Formula & Case & Theory & Remark & Result \\
\hline
amorphous In-Ga-Zn oxide (In:Ga:Zn = 2:3:1) & O atom (bonded to 1 In and 2 Ga; 2.91 Å from the defect) at interstitial H (charge +1; as a hydroxyl; nearest metals Ga at 2.4 Å, Ga at 2.5 Å, Ga at 3.2 Å, Ga at 3.2 Å and In at 3.5 Å) & HSE06 on r2SCAN geometries & such values missed their lab check; a learned potential made the glass; includes a lasting rearrangement of the glass; the sign means little, as η is near 1 & nuclear quadrupole coupling constant C_Q of ¹⁷O 3.29 MHz \\
a-InGaZnO (In:Ga:Zn = 1:3:2) & O atom (neighbours Zn at 1.83 Å (which has 4 O), Ga at 1.83 Å (4 O), Zn at 1.92 Å (4 O); 2.37 Å from the defect) at an O vacancy with one H 2.6 Å away (charge -1; as H on metal; the missing O was bonded to 1 Ga and 3 Zn; the metals nearest to the vacant site are Ga at 1.5 Å, Zn at 1.7 Å, Zn at 1.8 Å, Zn at 3.0 Å and Ga at 3.3 Å) & HSE06 on r2SCAN geometries & such values missed their lab check; a learned potential made the glass; metals trap two of the electrons, and in HSE06 such forms are almost never as stable as charge +1 & nuclear quadrupole coupling constant C_Q of ¹⁷O 5.82 MHz; electric field gradient asymmetry parameter 0.53 \\
amorphous In-Ga oxide (In:Ga = 1:5) & O atom (bonded to 3 Ga; 3.65 Å from the defect) at an O vacancy (charge +2; the missing O was bonded to 1 In and 2 Ga; nearest metals Ga at 1.7 Å, Ga at 2.3 Å, In at 2.5 Å, Ga at 3.0 Å and Ga at 3.2 Å) & LAK on r2SCAN geometries & such values missed their lab check; a learned potential made the glass & nuclear quadrupole coupling constant C_Q of ¹⁷O 5.65 MHz \\
a-InZnO (In:Zn = 5:1) & O atom (bonded to 2 In and 1 Zn; to 3 In and 1 Zn without the defect; 3.68 Å from the defect) at interstitial H (charge +1; as a hydroxyl; nearest metals Zn at 2.5 Å, Zn at 2.5 Å, In at 2.7 Å, In at 2.7 Å and In at 2.8 Å) & HSE06 on r2SCAN geometries & such values missed their lab check; a learned potential made the glass & nuclear quadrupole coupling constant C_Q of ¹⁷O -2.75 MHz \\
amorphous Ga-Zn oxide (Ga:Zn = 5:1) & O atom (bonded to 3 Ga; 3.87 Å from the defect) at interstitial H (charge +1; as a hydroxyl; nearest metals Ga at 2.3 Å, Ga at 2.4 Å, Ga at 2.6 Å, Zn at 2.6 Å and Ga at 3.1 Å) & LAK on r2SCAN geometries & such values missed their lab check; a learned potential made the glass & nuclear quadrupole coupling constant C_Q of ¹⁷O 5.04 MHz \\
a-InGaZnO (In:Ga:Zn = 4:1:1) & O atom (bonded to 1 In, 1 Ga and 2 Zn; 2.69 Å from the defect) at an O vacancy holding one H (charge +1; as H on metal; the missing O was bonded to 2 In, 1 Ga and 1 Zn; nearest metals Ga at 1.9 Å, In at 2.3 Å, Zn at 2.5 Å, In at 2.7 Å and In at 3.9 Å) & LAK on r2SCAN geometries & such values missed their lab check; a learned potential made the glass & nuclear quadrupole coupling constant C_Q of ¹⁷O -3.42 MHz \\
a-InGaO (In:Ga = 3:1) & O atom (bonded to 3 In and 1 Ga; 2.66 Å from the defect) at an O vacancy holding one H (charge +1; as H on metal; the missing O was bonded to 2 In and 2 Ga; nearest metals Ga at 1.9 Å, In at 2.3 Å, Ga at 2.4 Å, In at 2.5 Å and Ga at 3.4 Å) & LAK on r2SCAN geometries & such values missed their lab check; a learned potential made the glass; the structure isn't a minimum in HSE06; includes a lasting rearrangement of the glass & nuclear quadrupole coupling constant C_Q of ¹⁷O -3.88 MHz \\
a-InZnO (In:Zn = 1:1) & O atom (bonded to 2 In and 2 Zn; 3.97 Å from the defect) at interstitial H (charge +1; as a hydroxyl; nearest metals In at 2.6 Å, In at 2.7 Å, In at 2.8 Å, Zn at 3.0 Å and In at 3.1 Å) & HSE06 on r2SCAN geometries & such values missed their lab check; a learned potential made the glass & nuclear quadrupole coupling constant C_Q of ¹⁷O 3.30 MHz \\
a-InZnO (In:Zn = 1:2) & O atom (bonded to 2 In and 2 Zn at 1.91 to 2.19 Å), melt-quench model no. 3, without defects & r2SCAN with semicore states & such values missed their lab check; a learned potential made the glass & nuclear quadrupole coupling constant C_Q of ¹⁷O 2.51 MHz \\
a-InGaZnO (In:Ga:Zn = 3:2:1) & O atom (bonded to 2 In and 1 Ga at 1.89 to 2.10 Å), melt-quench model no. 7, without defects & LAK on r2SCAN geometries & such values missed their lab check; a learned potential made the glass & nuclear quadrupole coupling constant C_Q of ¹⁷O 3.38 MHz \\
amorphous Ga-Zn oxide (Ga:Zn = 1:2) & O atom (bonded to 2 Ga and 1 Zn at 1.86 to 1.89 Å), defect-free, quenched sample 6 & r2SCAN with semicore states & such values missed their lab check; a learned potential made the glass & nuclear quadrupole coupling constant C_Q of ¹⁷O 4.52 MHz \\
a-InGaZnO (In:Ga:Zn = 5:1:6) & O atom (neighbours Zn at 1.99 Å (which has 4 O), Zn at 1.99 Å (3 O), Zn at 2.01 Å (4 O), In at 2.29 Å (6 O); 2.37 Å from the defect) at an O vacancy holding two H (charge 0; as two H on metals; the missing O was bonded to 4 Zn; nearest metals Zn at 1.9 Å, Zn at 1.9 Å, Zn at 1.9 Å, Zn at 2.2 Å and Ga at 3.5 Å) & HSE06 on r2SCAN geometries & such values missed their lab check; a learned potential made the glass & nuclear quadrupole coupling constant C_Q of ¹⁷O -2.08 MHz; electric field gradient asymmetry parameter 0.43 \\
a-InZnO (In:Zn = 1:5) & O atom (bonded to 1 In and 3 Zn; 2.98 Å from the defect) at an O vacancy holding two H (charge +2; as one H on metal and a hydroxyl; the missing O was bonded to 2 In and 2 Zn; nearest metals Zn at 1.9 Å, Zn at 1.9 Å, In at 2.6 Å, In at 2.9 Å and Zn at 3.3 Å) & HSE06 on r2SCAN geometries & such values missed their lab check; a learned potential made the glass & nuclear quadrupole coupling constant C_Q of ¹⁷O -3.91 MHz \\
a-GaZnO (Ga:Zn = 1:1) & O atom (bonded to 1 Ga and 2 Zn; 2.40 Å from the defect) at an O vacancy holding two H (charge 0; as two H on metals; the missing O was bonded to 2 Ga and 1 Zn; nearest metals Ga at 1.8 Å, Ga at 1.9 Å, Zn at 2.4 Å, Zn at 2.6 Å and Ga at 3.4 Å) & HSE06 on r2SCAN geometries & such values missed their lab check; a learned potential made the glass; includes a lasting rearrangement of the glass & nuclear quadrupole coupling constant C_Q of ¹⁷O 3.42 MHz \\
a-InGaZnO (In:Ga:Zn = 1:1:4) & O atom (bonded to 1 Ga and 3 Zn; to 1 Ga and 2 Zn without the defect; 3.11 Å from the defect) at an O vacancy holding one H (charge +1; as H on metal; the missing O was bonded to 1 In and 2 Zn; nearest metals Zn at 1.7 Å, Zn at 1.7 Å, Zn at 2.8 Å, In at 3.0 Å and In at 3.3 Å) & HSE06 on r2SCAN geometries & such values missed their lab check; a learned potential made the glass; includes a lasting rearrangement of the glass; the sign means little, as η is near 1 & nuclear quadrupole coupling constant C_Q of ¹⁷O -2.42 MHz \\
a-InGaO (In:Ga = 1:2) & O atom (bonded to 2 In and 1 Ga; 2.47 Å from the defect) at an O vacancy holding one H (charge +1; as H on metal; the missing O was bonded to 1 In and 2 Ga; nearest metals Ga at 1.8 Å, Ga at 1.9 Å, In at 2.1 Å, Ga at 3.0 Å and Ga at 3.3 Å) & HSE06 on r2SCAN geometries & such values missed their lab check; a learned potential made the glass & nuclear quadrupole coupling constant C_Q of ¹⁷O 6.29 MHz \\